Computed values

Ba2GeTe3 (space group P-3m1) (on the lattice of Pb2GeTe3) was studied in HSE06@PBE, where its calculated lowest direct bandgap equals 0.912 eV.
GaNbO6Pb2 (space group P4/mmm) (-0.5% isotropic strain within the (100) plane) was studied in HSE06@PBE, where its calculated lowest direct bandgap equals 2.659 eV.
HfO8SnZn4 (space group P2/m) (same cell size and shape as Cd4HfSnO8) was studied in DFT-PBEsol, where its calculated lowest direct bandgap equals 1.232 eV.
AlLa2O6Sc (space group P4/mmm) (at a pressure of 5 GPa) was studied in DFT-PBEsol, where its calculated lowest direct bandgap equals 3.007 eV.